First-principles data

| compound | symmetry | theory | net magnetic moment μ [μB/atom] |
|---|---|---|---|
| Sc2NS | R-3m | r²SCAN | 0.00 |